* NiZn₄ [Im-3m, cubic]: DFT (r2SCAN) (remark: doubtful) density of states within about 0.2 eV of the Fermi level 0.237 states/eV per atom